compound & space group & system & functional & remark & result \\
\hline
amorphous In-Ga-Zn oxide (In:Ga:Zn = 1:3:2) & - & O atom (bonded to 1 In and 2 Ga; 3.68 Å from the defect) at an O vacancy (charge +2; the missing O was bonded to 1 In, 1 Ga and 1 Zn; nearest metals In at 2.4 Å, Zn at 2.4 Å, Ga at 3.2 Å, Ga at 3.3 Å and In at 3.4 Å) & HSE06 on r²SCAN geometries & such values missed their lab check; a learned potential made the glass; includes a lasting rearrangement of the glass & quadrupole coupling C_Q of ¹⁷O 6.15 MHz \\
β-Si3N4(0001) with 6.0 NH2 and 6.0 NH per nm² & - & C atom (bonded to 3 H and C; one of 2 alike) of intact adsorbed AlMe2(OiPr), coverage 0.67 per nm² & r²SCAN ΔSCF on r²SCAN+rVV10 geometries & not checked against measurements & core-level C 1s binding-energy shift (relative to C bonded to 3 H and C in gaseous AlMe2(OiPr)) -1.83 eV; initial-state part of the C 1s shift (relative to C bonded to 3 H and C in gaseous AlMe2(OiPr)) -0.78 eV; final-state (screening) part of the C 1s shift (relative to C bonded to 3 H and C in gaseous AlMe2(OiPr)) -1.05 eV \\
Cl at the Σ9 symmetric tilt GB in fcc Ir with boundary plane (221) and tilt axis [1-10] & - & replacing Ir, 1.13 solute atoms per nm² & LAK + Landauer transport & the same calculation in r2SCAN missed its lab check on pure metals' clean boundaries; may not be converged & specific resistance added to the clean boundary's 0.049 fΩ m²; specific resistance 0.723 fΩ m²; mean electron reflection probability 58.2 %; Landauer conductance per area 0.8049 ×10¹⁵ S/m² \\
dissociation of SbOBr$_{2}$ into SbBr$_{2}$ and O in the gas phase & - & - & PBE0-D3(BJ)//ωB97X-D3(BJ) & not checked against measurements & bond dissociation energy at 0 K 2.90 eV \\
bare monoclinic HfO2(-111) & - & ordered monolayer of the sulfonic acid C8H18O3S (R-SO3H → RSO3* + H*, R = octyl, H* on a surface anion) & rev-vdW-DF2 & not checked against measurements; a small difference, which magnifies errors & reaction energy per added molecule (on going from 2.29 to 4.58 per nm², negative if favourable) -2.0 eV \\
amorphous Ta$_{2}$O$_{5}$ with 4.7 OH/nm² & - & reaction O-H* + AlMe3 → O-AlMe2* + CH4 (first ligand exchange), slab model with a 1.27 nm² lateral cell & transition-state theory on HSE06-D3(BJ)//r²SCAN+rVV10 & r2SCAN+rVV10 missed its lab check on barriers; one patch of a glass that a learned potential made & log10 of the rate constant of crossing the barrier in s⁻¹ (from the adsorbed state, 100 °C) 7.8; log10 of the rate constant of crossing the barrier in s⁻¹ (from the adsorbed state, 200 °C) 8.7; log10 of the rate constant of crossing the barrier in s⁻¹ (from the adsorbed state, 300 °C) 9.3; log10 of the rate constant of crossing the barrier in s⁻¹ (from the adsorbed state, 400 °C) 9.8 \\
TiCl4 adsorbed on bare Ta(110) & - & coverage 0.81 per nm², intact & vdW-DF2 & the same calculation in r2SCAN+rVV10 missed its lab check & adsorption energy (negative if bound) -2.17 eV \\
clean W(110) & - & reaction HfCp2Cl2 → C10H9Cl2Hf* + H* (by C-H scission; HfCp2Cl2 = dichlorobis(cyclopentadienyl)hafnium) at a full inhibitor layer of bis(dimethylamino)dimethylsilane (bound by SiMe2(NMe2)2 → SiC4H12N* + C2H6N*; 1.3 per nm²), lateral cell area 1.48 nm², under 10 Pa of gas & transition-state theory on rev-vdW-DF2//r²SCAN+rVV10 & not checked against measurements; the inhibitors move aside, over an unknown barrier; with estimated vibrations & Arrhenius activation energy of the reaction from the adsorbed state (250 °C) 1.29 eV; log10 of the rate constant of the reaction from the adsorbed state in s⁻¹ (250 °C) -0.4; log10 of the reverse rate constant in s⁻¹ (250 °C) 3.4; log10 of the reaction probability per collision (250 °C) -16.0 \\
beta-Ga2O3 & C2/m & interstitial Mn & DD-RSH-CAM & a lower state may be missing; less sure for a partly filled d or f shell; a charge may not be stable; the host's gap may be too wide; this method missed its lab check & transition level above valence band (+4/+3) 1.85 eV; transition level below conduction band (+4/+3) 3.89 eV; transition level above valence band (+3/+2) 1.91 eV; transition level below conduction band (+3/+2) 3.83 eV \\
silicon carbide & F-43m, cubic & substitutional B on the Si site at the (111) intrinsic stacking fault, q = -1 & PBEsol on rescaled r²SCAN geometries (VASP) & not checked against measurements; uncertain by about 0.01 eV from the potential step across the fault & segregation energy (on the site nearest the fault plane, negative if bound, from the side of the polar fault on which the guest's energy is lower) 0.124 eV; segregation energy (on the lowest site near the fault, negative if bound, from the side of the polar fault on which the guest's energy is lower) -0.004 eV \\
In-Ga-Zn oxide (amorphous, 2:3:1 metal atomic ratio) & - & O atom (bonded to 1 In and 2 Ga; 2.60 Å from the defect) at interstitial H (charge -1; as H on metal; nearest metals Ga at 1.6 Å, In at 2.2 Å, Ga at 3.0 Å, Zn at 3.0 Å and Ga at 3.3 Å) & DFT (r2SCAN) & not checked against measurements; a learned potential made the glass; usually not the lowest form at this charge; includes a lasting rearrangement of the glass; without the cell's charged background, about 0.2 eV higher per unit of positive charge; with the core hole its sign may differ & initial-state O 1s binding-energy shift (relative to its element's mean in the defect-free film) 0.21 eV; initial-state O 1s binding-energy shift (relative to the same atom without the defect) 0.02 eV \\
Si-terminated C11b-MoSi$_{2}$(101) surface, atomically flat and clean & - & terminated with the top layer 0.98 Å above the next ((Si)) layer, (1×1) surface cell & r²SCAN + Boltzmann transport & this method missed its lab check on pure metals & diffuseness 1 - p of electron scattering (share of drift momentum lost, 0 if specular) 0.544; added resistivity times thickness per surface of a thick film (averaged over current directions) 62.18 μΩ cm nm; added resistivity times thickness per surface of a thick film (current along [010]) 3.38 μΩ cm nm; added resistivity times thickness per surface of a thick film (current along [10-1]) 121.87 μΩ cm nm; diffuseness 1 - p of electron scattering (share of drift momentum lost, 0 if specular) (before relaxation) 0.544; added resistivity times thickness per surface of a thick film (if it were fully diffuse) 114.29 μΩ cm nm \\
amorphous form of InGaZnO$_{4}$ & - & O atom (bonded to 2 Ga and 1 Zn; 2.59 Å from the defect) at interstitial H (charge -1; as H on metal; nearest metals In at 1.9 Å, In at 2.2 Å, Ga at 2.6 Å, Ga at 2.6 Å and Zn at 2.8 Å) & HSE06 on r²SCAN geometries & such values missed their lab check; a learned potential made the glass; usually not the lowest form at this charge & quadrupole coupling C_Q of ¹⁷O 5.21 MHz \\
bare Ru(0001) & - & N atom (in C2H6N; bonded to 2 C, and to 2 Ru of the surface) of the adsorbed product of the step Ti(NMe2)4 → Ti(NMe2)3* + NMe2*, coverage 0.99 per nm² & r²SCAN ΔSCF on r²SCAN+rVV10 geometries & its lab check passed, but had no case like this; the product may have lower forms & core-level N 1s binding energy (from the Fermi level, calibrated to one measured line) 398.42 eV \\
isolated system of one neutral fluorine atom and one neutral chromium atom & - & lowest state found, φ defined by V(r) = (Z_1Z_2e²/4πε_0r)φ(r) & scalar-relativistic r²SCAN & not checked against measurements & screening function (1.5 Å apart) -0.00171 \\
zincblende Si$_{0.5}$Ge$_{0.5}$ & - & P atom occupying a Si lattice site paired with the H interstitial (P$_{Si}$–H$_{i}$), an ordered alloy, charge +1, spin 1/2, about C3v symmetry, nucleus: Si with 4 Ge at 2.39 to 2.40 Å, 5.79 Å from the atom with the most spin, mean of 3 alike & hybrid DFT (HSE06) & this charge is never the stable one; the isotropic part lacks core polarization & isotropic ²⁹Si hyperfine coupling a -22.9 MHz; axial ²⁹Si hyperfine coupling b (A∥ = a + 2b) -2.22 MHz \\
Y-substituted polar orthorhombic ZrO$_{2}$ with Y on 6.25% of cation sites and 1.56% of the O sites vacant to compensate it & - & in-plane cell vectors of the polar phase's (001) plane scaled by -2% biaxial strain, own orientation of lowest energy, one special quasi-random Zr$_{30}$Y$_{2}$O$_{63}$ cell & HSE06 on r²SCAN+rVV10 geometries & not checked against measurements & calculated band gap (counting any defect levels) 4.9 eV \\
MgO in the rock-salt structure with Be occupying 2 of the 16 Mg sites in the cell & - & +1% equibiaxial strain in the (001) film plane, single quasirandom cell in space group P1, a ≤ b in the pseudocubic frame & DFT (LDA) & the same calculation in r2SCAN+rVV10 missed its lab check; r2SCAN+rVV10 missed a lab check of how strain shifts anatase's soft mode & soft-mode frequency along a 447 cm-1; soft-mode frequency along b 392 cm-1; soft-mode frequency along c 450 cm-1; soft-mode share of the ionic permittivity along a 0.06; soft-mode share of the ionic permittivity along b 0.31; soft-mode share of the ionic permittivity along c 0.11 \\
In-Ga-Zn oxide (amorphous, 1:1:2 metal atomic ratio) & - & O atom (bonded to 1 In, 1 Ga and 1 Zn; 1.95 Å from the defect) at interstitial H (charge +1; as a hydroxyl; nearest metals Ga at 2.3 Å, Zn at 2.4 Å, Ga at 2.7 Å, Zn at 2.9 Å and Ga at 3.6 Å) & DFT (r2SCAN) & such values missed their lab check; a learned potential made the glass & quadrupole coupling C_Q of ¹⁷O -3.78 MHz; field-gradient asymmetry η 0.75 \\
thermal ALD of RuAl on Al-terminated RuAl(100) from Ru(Me-amd)2(CO)2, then AlCl3, then H2 & - & doses: 10 Pa for 2 s then 100 Pa for 10 s then 100 Pa for 10 s, with 5 s purges, Me-amd: N,N'-dimethylacetamidinate & a mean-field microkinetic model on optB88-vdW//rev-vdW-DF2 (worse than guessing on published processes) & this model missed its lab check; depends on steps whose barriers are unknown; growth from the precursor alone may be false; the precursor already loosens a ligand as it lands; the model has no sink for the precursor's carbon, so any that stays limits growth; no growth of RuAl, with solid C favoured; that may be false, as this functional puts deposition too far uphill & net Al growth per cycle (100 °C) 0.00 atoms/nm²; net Ru growth per cycle (100 °C) 0.00 atoms/nm²; net Al growth per cycle (200 °C) 0.00 atoms/nm²; net Ru growth per cycle (200 °C) 0.00 atoms/nm²; net Al growth per cycle (300 °C) 0.00 atoms/nm²; net Ru growth per cycle (300 °C) 0.00 atoms/nm² \\
H at the bcc Mo Σ5 (210)[001] symmetric tilt GB & - & 1 solute atom per 0.89 nm² & DFT (r2SCAN) & not checked against measurements & free-surface segregation energy from an interstitial site in bulk Mo (negative if bound) (solute left where the cleavage finds it) -1.45 eV \\
addition reaction WOCl$_{4}$ + BCl$_{3}$ → W(BCl$_{2}$O)Cl$_{5}$ in the gas phase & - & - & CCSD(T)//ωB97X-D3(BJ) & not checked against measurements; its basis overbinds saddles with such heavy atoms, so the barrier is probably too low & transition-state enthalpy at 298 K (relative to the separated reactants, singlet path, step 2 of 2) 16.0 kJ/mol \\
AlN(10-10) surface with one NH$_{2}$ bonded to each topmost Al atom and one H to each topmost N atom & - & reaction NH2* + aniline → NHPh* + NH3 (surface group's replacement), simulation box cross-sectional area: 0.93 nm2 & r²SCAN+rVV10 & - & highest occupied level of the slab (before the step, relative to vacuum) -5.28 eV; lowest unoccupied level of the slab (before the step, relative to vacuum) -1.14 eV; change in the cell's outward dipole (at the transition state, from the surface before the step) -0.18 e Å; Hirshfeld charge of the reacting Al atom (at the transition state) 0.47 e \\
CuCl$_{2}$(001) & - & reaction Cu* + 2 Cl* + 2 NMe3(g) → Cu vacancy + CuCl2(NMe3)2(g) at a top Cu atom (originally bonded to 4 Cl), periodic surface cell, 1.67 nm² in area & r²SCAN+rVV10 & not checked against measurements; a lower magnetic state may exist & overall reaction energy per atom removed 1.08 eV \\